Calculated properties

* Fr$_{2}$NaAsBr$_{6}$(110) surface (Fm$\bar{3}$m, No. 225), 7.8 Å thick: HSE06 hybrid DFT calculated band gap 3.85 eV
* MnGeO3 (C2/c), (001) surface, 10.3 Å film: HISS (remark: not the ground state) calculated band gap 3.24 eV
* Nb-Ta-Au compound Nb$_{2}$TaAu$_{2}$ (Fmmm, No. 69): HSE12 calculated band gap 0.00 eV
* CoGe$_{2}$ (cobalt digermanide) (I4/mcm, No. 140): BLYP calculated band gap 0.00 eV [measured: CoGe2 (phase not stated): band gap = 0 eV (metallic, no gap)]